Simulation summary

β-strontium uranate
functional: r²SCAN
density: 7.22 g/cm³
energy above competing phases: 19 meV/atom
cohesive energy: 6.54 eV/atom

barium zinc pyrovanadate (BaZnV2O7) in No. 14
functional: r²SCAN+rVV10
density: 4.54 g/cm³
energy above competing phases: -5 meV/atom
cohesive energy: 5.75 eV/atom

LiSr2Mg7P2 in No. 129
functional: GGA-PBEsol
density: 2.57 g/cm³
states at Fermi level: 0.33 per eV per atom

LiMoIr8 in No. 83
functional: r²SCAN
density: 19.32 g/cm³
cohesive energy: 6.55 eV/atom
states at Fermi level: 0.692 per eV per atom

GeSi in No. 187
functional: r²SCAN
density: 3.92 g/cm³
energy above competing phases: 24 meV/atom
cohesive energy: 4.25 eV/atom

AlSb in F-43m
functional: r²SCAN+rVV10
density: 4.23 g/cm³
energy above competing phases: -238 meV/atom
cohesive energy: 3.51 eV/atom
experiment: density = 4.26 g/cm³ (cubic, 298 K), cohesive energy = 652 kJ/mol (heats of formation)

LiBaVO4 in No. 9
functional: r²SCAN
density: 4.07 g/cm³
energy above competing phases: 26 meV/atom
cohesive energy: 5.70 eV/atom

LuIrSi in No. 62
functional: r²SCAN
density: 12.87 g/cm³
energy above competing phases: -86 meV/atom
cohesive energy: 6.56 eV/atom
states at Fermi level: 0.28 per eV per atom

Pd4Be3Al in No. 123
functional: r²SCAN
density: 8.37 g/cm³
energy above competing phases: 21 meV/atom
cohesive energy: 4.57 eV/atom
states at Fermi level: 0.32 per eV per atom

lead telluride (PbTe) in No. 187
functional: r²SCAN+rVV10
density: 8.07 g/cm³
energy above competing phases: 51 meV/atom
cohesive energy: 3.24 eV/atom
experiment: PbTe (Fm-3m): cohesive energy = 465 kJ/mol (heats of formation); PbTe (altaite, Fm-3m): density = 8.2 g/cm³ (specific gravity)

Cs4(N3)3I in No. 204
functional: GGA-PBEsol
density: 3.82 g/cm³

LiSrCo4P4 in No. 123
functional: r²SCAN
density: 5.26 g/cm³
energy above competing phases: 13 meV/atom
cohesive energy: 4.30 eV/atom
states at Fermi level: 0.54 per eV per atom